Calculated properties

* monoclinic HfPd$_5$Pt$_6$ (P2/m, no. 10): DFT-r2SCAN states at the Fermi level 1.16 per eV per atom
* tetragonal Zr$_4$AlSi (I422, no. 97): DFT-r2SCAN states at the Fermi level 0.75 per eV per atom
* monoclinic Eu$_2$Cr$_2$O$_7$ (C2/m, no. 12): r²SCAN+U states at the Fermi level 0.84 per eV per atom
* RhPd12Cu3 (P4/mmm): DFT-r2SCAN states at the Fermi level 1.04 per eV per atom
* rhombohedral AuSn$_2$P (R-3m, no. 166): DFT-r2SCAN states at the Fermi level 0.30 per eV per atom
* monoclinic Na$_3$Th$_2$PaTe$_6$ (C2/m, no. 12): r²SCAN+rVV10 states at the Fermi level 0.35 per eV per atom
* rhombohedral Gd$_3$BiRh$_4$O$_{14}$ (R-3m, no. 166): DFT-r2SCAN states at the Fermi level 0.20 per eV per atom
* AuZn8 (I4/mmm): DFT-r2SCAN states at the Fermi level 0.30 per eV per atom
* rhombohedral Hf$_2$Ta$_5$Co$_6$ (R-3m, no. 166): DFT-r2SCAN states at the Fermi level 0.88 per eV per atom
* orthorhombic BaZnSn$_2$ (Cmcm, no. 63): DFT-r2SCAN states at the Fermi level 0.25 per eV per atom
* Mg5NiAg4 (P4/mmm): DFT-r2SCAN states at the Fermi level 0.35 per eV per atom
* orthorhombic Mn$_6$Rh$_5$Pt (Cmmm, no. 65): DFT-r2SCAN states at the Fermi level 0.49 per eV per atom
* Ni3Sb2S2 (I213): DFT-r2SCAN states at the Fermi level 0.27 per eV per atom
* tetragonal Hf$_2$NiZn (P4/mmm, no. 123): DFT-r2SCAN states at the Fermi level 0.68 per eV per atom
* orthorhombic Ba$_2$ZnScSe$_5$ (Cmc2$_1$, no. 36): r²SCAN+rVV10 states at the Fermi level 0.52 per eV per atom
* orthorhombic Zn$_5$Al$_3$ (Cmmm, no. 65): DFT-r2SCAN states at the Fermi level 0.27 per eV per atom